Calculated properties

Compound; Symmetry; Method; Surface energy per unit area [J/m²]
BaAu₅(101̄0) surface; P6/mmm; r2SCAN+rVV10; 1.0